First-principles data

RPBE//rev-vdW-DF2 gives Ru(CH3C(CH2)CH3)Cl(CO)3(ads) on RuAl(110) (Al/Ru termination) (remark: the same calculation in rev-vdW-DF2 missed its lab check; a ligand is bound by another atom than usual) an E_form (ref. Ru(s), CH4(g), H2O(g), HCl(g), H2(g)) of 7.37 eV. HSE06 gives V_O near the HfSiO4/Si(001) interface (7.4 Å into the amorphous HfSiO4 from interface 2, the lower (001) face of Si against HfSiO4, at a site bonded to 1 Hf + 1 Si, Fermi level at the VBM of Si, against O2 molecules) (remark: one site in one model; not converged with the cell's size; a lower structure may be missing; not checked against measurements) a formation energy of the +2 charge state of 5.50 eV. HSE06 gives V_C near the interface in SiO2/4H-SiC model 3, with SiO2 on both polar faces (1.2 Å into the 4H-SiC from interface 1, the Si face, (0001), of 4H-SiC against SiO2, at a site bonded to 4 Si, Fermi level at the VBM of 4H-SiC, against graphite) (remark: one site in one model; not checked against measurements) a formation energy of the 0 charge state of 4.22 eV and a formation energy of the -1 charge state of 7.00 eV. HSE06 gives As on Al's site near the interface of Al2O3 on cation-terminated In0.5Ga0.5As(001) (5.8 Å into the amorphous Al2O3 from interface 1, the upper cation-terminated (001) face of In0.5Ga0.5As against Al2O3, at a site bonded to 5 O, Fermi level at the VBM of In0.5Ga0.5As, against grey As and fcc Al) (remark: one site in one model; a hybrid's energy for a metal is a doubtful reference; not checked against measurements) a formation energy of the +2 charge state of 5.83 eV and a formation energy of the +1 charge state of 6.60 eV. r2SCAN gives an interstitial H atom near the interface of Al2SiO5 with GaN(0001) (2.8 Å into the amorphous Al2SiO5 from interface 2, the N face, (000-1), of GaN against Al2SiO5, bonded to 1 O at charge +1, bonded to 1 Al at charge -1, Fermi level at the VBM of GaN, against H2 molecules) (remark: one site in one model; its depth differs with its charge; not checked against measurements) a formation energy of the +1 charge state of -2.48 eV. optB88-vdW//rev-vdW-DF2 gives atomic Si adsorbed on Si-terminated Mo3Si(110) precovered with 14.8 Si per nm² (1.35 nm² cell) (remark: the same calculation in rev-vdW-DF2 missed its lab check on clean surfaces; the layer has a lower arrangement that the search missed) a formation energy (reference species: SiH4(g), H2(g)) of 0.36 eV and a coverage-induced change in adsorption energy from the clean surface (positive if weaker) of 0.75 eV. r2SCAN predicts that zinc substituting for silicon near the interface of amorphous SiO2 on amorphous InGaZnO4, model 2 (1.6 Å into the amorphous SiO2 from interface 2, at a site bonded to 4 O, Fermi level at the VBM of amorphous InGaZnO4, against hcp Zn and Si) (remark: one site in one model; includes a wider rearrangement of the stack; not checked against measurements) has a formation energy of the -1 charge state of 8.21 eV. r2SCAN gives O interstitial in amorphous Ga-Zn-O (Ga:Zn = 5:1) (at a site where it rests at charge 0 as a peroxide ion, with O bonded to Ga at 1.92 Å, Ga at 2.02 Å, and O bonded to Zn at 1.99 Å, Ga at 2.05 Å, Fermi level at the conduction band minimum, against ½O2) (remark: a learned potential made the glass; not checked against measurements, and a related check on crystals missed; one site in one model) an energy required to form the defect in charge state 0 of 1.33 eV and an energy required to form the defect in charge state -2 of -1.95 eV.